Computed values

PET-OMAD-S (machine-learned potential) run on SiGe (P3m1), +2% uniaxial strain along [0001] finished: softest optical mode frequency at q = 0 (negative if unstable) = 60.21 cm⁻¹
GGA-PBE run on Mg3ZnO4 (C2/m), +0.5% biaxial strain in the (001) plane finished: softest optical mode frequency at q = 0 (negative if unstable) = 138.9 cm⁻¹
SevenNet-l3i5 (machine-learned potential) run on monoclinic CuAu2AgSn4 (P2/m) finished: softest optical mode frequency at q = 0 (negative if unstable) = 30.54 cm⁻¹
GGA-PBEsol run on HfSnGe2O8 (Cmm2), +0.75% biaxial strain in the (001) plane finished: softest optical mode frequency at q = 0 (negative if unstable) = 97.18 cm⁻¹, orientationally averaged electronic relative permittivity ε_r,∞ = 4.638, long-wavelength refractive index n_∞ averaged over polarisation directions = 2.154
GGA-PBEsol run on SbInSe2Te, freestanding sheet, +0.5% in-plane biaxial strain finished: softest optical mode frequency at q = 0 (negative if unstable) = 26.38 cm⁻¹
GFN1-xTB (tight binding) run on orthorhombic Ga3AlAs4 (Pmm2), biaxially strained by +1% in the (100) plane finished: softest optical mode frequency at q = 0 (negative if unstable) = 57.42 cm⁻¹
PET-OMat-S (machine-learned potential) run on Hf7CN6 (R-3m) finished: softest optical mode frequency at q = 0 (negative if unstable) = 57.97 cm⁻¹
GGA-PBEsol run on cubic Al4PAs3 (P-43m) finished: softest optical mode frequency at q = 0 (negative if unstable) = 94.27 cm⁻¹
BLYP run on orthorhombic NbW (Cmmm) finished: softest optical mode frequency at q = 0 (negative if unstable) = 156.5 cm⁻¹
PET-OMAD-S (machine-learned potential) run on rhombohedral TiSiC2 (R3m), -1.6% axial strain in the [0001] direction finished: softest optical mode frequency at q = 0 (negative if unstable) = 157.1 cm⁻¹
PET-OMAD-S (machine-learned potential) run on cubic Au3Cu (Pm-3m), +1% axial strain in the [001] direction finished: softest optical mode frequency at q = 0 (negative if unstable) = 83.15 cm⁻¹
GGA-PBE run on trigonal GeSi3 (P3m1) finished: softest optical mode frequency at q = 0 (negative if unstable) = 87.13 cm⁻¹